Simulation summary

When Li2CdTe2 in P2_1/m, #11 is calculated with HSE, the theoretical smallest valence-to-conduction band gap at the same k-point is 1.354 eV.
We ran r²SCAN on Pd3Si4 in C2/m, #12 (+3% (100) biaxial strain) (remark: doubtful) and found that its E_strain is 20.05 meV/atom.
When CoCu5Ni2 in I4/mmm, #139 is calculated with r²SCAN, the elastic constant C13 is 158.4 GPa, the elastic constant C33 is 217.8 GPa, the elastic constant C44 is 108.1 GPa, the maximum site-projected spin moment is 1.863 μ_B, the νH is 0.334 and the polycrystalline longitudinal sound velocity is 5.366 km s⁻¹.
When VPt3Se4Te4 in P3m1, #156 (ferromagnetic order) is calculated with rVV10, the N(E) within ~0.4 eV of EF is 0.485 states/eV per atom, the electron spin polarization in an energy window around EF is 37.54 % and the maximum site-projected spin moment is 1.634 μ_B.
We ran WC on calcium orthostannate (Ca2SnO4) in I4/mmm, #139 (under 16 GPa) and found that its theoretical smallest valence-to-conduction band gap at the same k-point is 4.191 eV. In the lab, Ca2SnO4 (Pbam) at ambient pressure shows a band gap of 5.05 eV.
We ran HSE on CsUAuS3 in Cmcm and found that its net magnetization is 0.33 μB/atom.
When LiBiO2 in P4/nmm, #129 is calculated with TPSS, the theoretical smallest valence-to-conduction band gap at the same k-point is 1.060 eV.
When NbWCN in Pm, #6 (-1.5% (001) biaxial strain) is calculated with rev-vdW-DF2, the N(E) within ~0.2 eV of EF is 0.293 states/eV per atom.